Calculations on rhombohedral SmOF with G₀W₀@r²SCAN (remark: 4f levels left out) yield a least direct gap by G0W0 from r2SCAN of 7.20 eV and an excess of the least direct gap over the band gap by G0W0 from r2SCAN of 0.00 eV.